formula  system  method  remark  Co 2p3/2 binding energy (referenced to the Fermi level, calibrated to one measured line) [eV]
bare Co(0001)  surface Co atom (bonded to 2 H and 9 Co; 0.1 Å above the adsorbate-free surface's top heavy atom) beside reacted CoCp2 (split into C10H8Co (on Co) and 2 × H (on Co)), coverage 1.19 per nm²  PBEsol ΔSCF on r²SCAN+rVV10 geometries  its lab check passed, but had no case like this; its calibration, in a metal, may not carry over; other products may be lower; about the mean of a spin-split line  778.21